DFT results

DFT-PBEsol gives an atomically thin sheet of W2MoS4Se2 a mean electron effective mass of 0.46 m_e.